a-InGaZnO4 (cooling rate 270 K/ps), O atom (bonded to 2 In and 1 Ga; to 2 In, 1 Ga and 1 Zn without the defect; 3.24 Å from the defect) at an O vacancy (charge +2; the missing O was bonded to 1 In and 3 Zn; nearest metals Zn at 1.9 Å, Zn at 2.1 Å, In at 2.6 Å, Zn at 2.9 Å and Ga at 3.3 Å) by HSE06 on r2SCAN geometries (remark: such values missed their lab check; a learned potential made the glass; includes a lasting rearrangement of the glass) -> oxygen-17 quadrupolar coupling C_Q 3.06 MHz
amorphous SiO2 with 4.1 OH/nm², reaction C2H5O* + H2O → EtOH + OH* at a full inhibitor layer of ethanol (bound by EtOH + OH* → C2H5O* + H2O; 3.4 per nm²), at a gas pressure of 10 Pa, in a 1.45 nm² simulation cell by transition-state theory on rev-vdW-DF2//r2SCAN+rVV10 (remark: r2SCAN+rVV10 missed its lab check on layers' densities and losses; one patch of a glass that a learned potential made; the slab has a lower form) -> E_a for desorption of the gaseous product (Arrhenius, 250 °C) 0.44 eV, decadic logarithm of the rate constant for release of the gaseous product from the surface in s⁻¹ at 250 °C 12.0
o-HfO2 (Pca2_1, #29), C_O, charge +1, spin 1/2, on the O site with 4 Hf at a mean 2.18 Å, about C1 symmetry, nucleus: O with 3 Hf at 2.04 to 2.15 Å, 2.72 Å from the atom with the most spin by r2SCAN on HSE06 geometries (remark: the electron may be partly the host's own; in a test radical the isotropic part was over 25% off the all-electron value) -> isotropic ¹⁷O HFCC -12.5 MHz, A_dip(¹⁷O) (A∥ = A_iso + 2A_dip) -5.56 MHz
beta-Ga2O3, V_Ga-V_O associate, charge 0, spin 1/2, on the Ga site with 4 O at a mean 1.84 Å and the O site with 3 Ga at a mean 1.91 Å, about Cs symmetry, nucleus: Ga with 4 O at 1.82 to 1.87 Å, 4.29 Å from the atom with the most spin by r2SCAN on HSE06 geometries -> ⁶⁹Ga quadrupole coupling constant 15.6 MHz, N↑ − N↓ in the atom's Voronoi cell 0.000 electrons
α-Al2O3 (R-3c, #167), C_O-N_O associate, charge -1, C1 symmetry, atom: the defect's N, with 3 Al and 1 C as neighbours by r²SCAN -> highest local vibrational mode (LVM) frequency with only this atom allowed to move 783 cm^-1, Einstein wavenumber along the intermediate principal axis (all other atoms fixed) 682 cm^-1, single-atom vibrational frequency in the softest direction with all other atoms frozen 392 cm^-1
gas-phase reaction TeCl(NCO) → TeCl + NCO by r2SCAN-D4//PBE0-D3(BJ) (remark: not checked against measurements; spin-orbit coupling is treated only roughly) -> bond dissociation enthalpy (BDE) at 298 K 233.8 kJ/mol
Pt(MeCp)Me3 adsorbed on 4H-SiC(0001), with one OH on each top Si atom, 1.02 intact molecules per nm² by r2SCAN+rVV10 (remark: an idealized termination) -> adsorbate net charge from Bader analysis 0.02 e, shift in the local vacuum level above the surface upon adsorption -0.01 eV
Ru(0001) (clean surface), N atom (in C8H20N2Si; bonded to 2 C and Si, and to Ru of the surface) of reacted SiH2(NEt2)2 (split into C8H20N2Si (on Ru) and 2 × H (on Ru)), θ = 0.63 nm⁻² by PBEsol ΔSCF on r2SCAN+rVV10 geometries (remark: not checked against measurements; other products may be lower) -> core-level N 1s binding-energy shift (relative to N bonded to 2 C and Si in gaseous SiH2(NEt2)2, after adding the adsorbate-free surface's work function) 0.42 eV
aqueous [GeF6]²⁻ ion, octahedral, S = 0 by B3LYP-D4/C-PCM with no outer waters -> zero-point energy 33.3 kJ/mol, symmetric Ge–L stretch frequency (harmonic) 571 cm^-1, coordination number of the Ge center 6
Si (Fd-3m, #227), Bi dopant on the Si lattice site at the Shockley partial with 30° between its line and Burgers vector, Burgers vector 1/6⟨112⟩, line along ⟨110⟩, glide plane (111), core structure: glide set, with its core atoms paired along the line, one defect per 15.4 Å of line by HSE06 on r2SCAN geometries (remark: not checked against measurements) -> most stable charge state at the dislocation core with the Fermi level at mid-gap 1 e, ground-state charge of the defect in bulk material away from the dislocation, E_F at the middle of the band gap 1 e, charge transition level ε(+1/0) at the dislocation core, relative to the bulk VBM 0.95 eV
W(110) (clean surface), reacted Hf(NMe2)4 (split into C8H23HfN4 (on W) and H (on W)), θ = 0.88 nm⁻² by r2SCAN on r2SCAN+rVV10 geometries (remark: other products may be lower) -> work function Φ of the adsorbate/substrate system 3.24 eV
CH3CHCH2 adsorbate on the mixed molybdenum/nitrogen termination of beta-Mo2N(001) by rev-vdW-DF2 (remark: this method missed its lab check) -> adsorption energy E_ads (negative = bound) -1.52 eV, ΔE_form (ref. CH4(g) and H2(g)) 1.31 eV
bixbyite In2O3 (Ia-3), C on O's site next to interstitial H, charge -1, C1 symmetry, atom: the defect's C, with 1 H and 4 In as neighbours by r²SCAN -> maximum eigenvalue of the atom's 3×3 on-site Hessian block (all other atoms frozen) 38.3 eV/Å², on-site IFC (intermediate axis, other atoms fixed) 19.3 eV/Å², self-force constant along the softest principal axis with the rest of the lattice frozen 11.6 eV/Å²
elementary step CHNH* + * → HCN* + H* on Mo(111) by rev-vdW-DF2 -> breaking N-H bond distance at the TS 1.37 Å, abs(ν_imag) at the TS, rigid slab 1227 cm^-1, net Bader charge of the adsorbate at the transition state -1.51 e, ZPVE correction to the forward barrier height -0.17 eV
adsorbate-free W(110) against non-crystalline Si3N4 with 4.3 NH2 and 4.3 NH per square nanometre, initial uptake of dicarbonyl(methylcyclopentadienyl)(nitrosyl)molybdenum after the inhibitor acetylacetone (enol) (100 Pa; a layer with a one-molecule gap in each cell wherever it stays), precursor pressure of 10 Pa by transition-state theory on rev-vdW-DF2//r2SCAN+rVV10 (no better than guessing on published processes) (remark: this method missed its lab check on sticking probabilities; first steps on ideal surfaces, not a film's selectivity; one patch of a glass that a learned potential made; the slab has a lower form; this approach missed its lab check on selectivity; uptake on W(110) may be too high) -> log10 of the uptake selectivity for W(110) over Si3N4 (ratio of rates) at 150 °C 12.9, log10 of the uptake selectivity for W(110) over Si3N4 (ratio of rates) at 250 °C 11.5, log10 of the uptake selectivity for W(110) over Si3N4 (ratio of rates) at 350 °C 10.5
a-In–Ga–Zn–O with cation ratio In:Ga:Zn = 3:2:1, O atom (bonded to 3 In and 1 Ga at 1.87 to 2.40 Å), quenched structure 1, no defects by r²SCAN (remark: such values missed their lab check; a learned potential made the glass) -> oxygen-17 quadrupolar coupling C_Q -2.51 MHz, electric-field-gradient (EFG) asymmetry η 0.35